Within DFT-HSE06, InAl3P2As2 [P-4m2] (+1% uniaxial strain along [110]) is found to have a computed band gap of 2.01 eV.
LiMoOsGa [F4̄3m, no. 216] was studied in DFT-HSE06, where its computed band gap equals 0.00 eV.